{"compound": "Li contact on N-terminated diamond(111)", "method": "r2SCAN meta-GGA", "interface energy [J/m²]": 3.43}